Calculated properties

At the HSE06 level, a C atom (bonded to 4 Si at 1.86 to 1.90 Å; 3.1 Å from the defect's centre; 6.4 Å into the 4H-SiC from the interface at the Si face (0001) of 4H-SiC) at Si on C's site (charge 0; 6.4 Å into the 4H-SiC from the interface at the Si face (0001) of 4H-SiC) in a stack of SiO2 on the {0001} faces of 4H-SiC (remark: one small model of the interface) shows an intrinsic-atomic-orbital (IAO) charge of C (ground state) of -1.04 e.